Calculated properties

Formula & Symmetry & Theory & Volume [Å³/atom] \\
\hline
rhombohedral GaLuO$_{3}$ & No. 161 & MACE-MPA-0 (machine-learned potential) & 12 \\
tetragonal YSc$_{2}$N$_{3}$ & No. 139 & PBEsol & 12 \\